Calculated properties

Mn₂P (P-62m, No. 189), treated as non-magnetic by PBE → average DOS within approximately ±0.2 eV of the Fermi level 1.120 states/eV per atom, total energy relative to the ferromagnetically initialized calculation 145.4 meV per Mn atom